[N12] rhombohedral Hf-Ru-Al compound Hf₂RuAl₃ in R-3m, rhombohedral, V_Al⁰, calculated in a cell of 24 atoms: DOS within ~0.4 eV of EF = 0.839 states/eV per atom